Calculated properties

We ran LAK on r2SCAN geometries on an In atom (bonded to 5 O; 3.69 Å from the defect) at interstitial H (charge +1; as a hydroxyl; nearest metals Ga at 2.4 Å, Ga at 2.6 Å, Zn at 2.7 Å, Zn at 2.9 Å and In at 3.2 Å) in low-density a-InGaZnO$_{4}$ (ρ = 4.75 g/cm³) (remark: such values missed their lab check, which had only other elements; a learned potential made the glass; the sign means little, as η is near 1) and found that its C_Q (e²qQ/h) of ¹¹⁵In is -273 MHz.